Simulation summary

A nanosheet of Nb₂CS₂ (+3% uniaxial strain along a shortest lattice vector) was studied in PBEsol, where its density of states within about 0.2 eV of the Fermi level equals 0.295 states/eV per atom, its energy relative to the unstrained cell equals 9.900 meV/atom and its uniaxial stress, positive in tension equals 6.014 N/m.
Bi2RuGaO6 (P4/mmm) (at 8 GPa) was studied in vdW-DF-C09, where its density of states within about 0.2 eV of the Fermi level equals 0.422 states/eV per atom, its spin polarisation near the Fermi level equals -4.29 % and its largest spin moment on one atom equals 0.469 μB.
MoP (P-6m2) (+1.12% shear strain between [1-100] and [11-20]) was studied in LAK, where its density of states within about 0.2 eV of the Fermi level equals 0.373 states/eV per atom, its mean Fermi velocity equals 6.296 10⁵ m/s, its energy relative to the unstrained cell equals 0.691 meV/atom and its shear stress equals 1.353 GPa.
PtPdSi (P-62m) (-1% biaxial strain in the (0001) plane) was studied in r2SCAN+SOC, where its density of states within about 0.2 eV of the Fermi level equals 0.178 states/eV per atom, its energy relative to the unstrained cell equals 2.320 meV/atom and its mean in-plane stress, positive in tension equals -2.613 GPa.
Within revPBE, tetragonal Al₂CuNi (P4/mmm, no. 123) (-1% biaxial strain in the (100) plane) is found to have a density of states within about 0.2 eV of the Fermi level of 0.226 states/eV per atom and a mean Fermi velocity of 9.260 10⁵ m/s.
Within r2SCAN, cubic Pd₃LaB (Pm-3m, no. 221) (at 8 GPa) is found to have a density of states within about 0.2 eV of the Fermi level of 0.818 states/eV per atom.
FePtNi (P3m1) (-0.5% biaxial strain in the (0001) plane) was studied in PBEsol, where its density of states within about 0.2 eV of the Fermi level equals 0.867 states/eV per atom, its mean Fermi velocity equals 4.051 10⁵ m/s, its spin polarisation near the Fermi level equals -57.88 % and its largest spin moment on one atom equals 2.830 μB.
orthorhombic SnCu₂Au (Amm2, no. 38) was studied in PBE, where its density of states within about 0.2 eV of the Fermi level equals 0.290 states/eV per atom.